Computed values

| compound | symmetry | theory | ΔHf [eV atom⁻¹] |
|---|---|---|---|
| Co1 S6 V2 | C2/m, monoclinic | r²SCAN+D3(BJ) | -0.85 |
| Cd4 Pb1 Se1 Te4 | I4/mmm, tetragonal | DFT-PBEsol | -0.31 |